First-principles data

HgAl2O4 (space group Fd-3m); hybrid DFT (HSE06); calculated bandgap energy 2.92 eV
GaGeO3 (space group P-31m); hybrid DFT (HSE06); calculated bandgap energy 3.91 eV